- RuSi (space group Immm): MACE-MPA-0 (machine-learned potential) mean atomic volume 13.2 Å³ per atom
- ordered PbS0.5Se0.5 (space group I4_1/amd, tetragonal): SevenNet-l3i5 (machine-learned potential) (remark: without LO-TO splitting) highest Γ-point phonon frequency 159 1/cm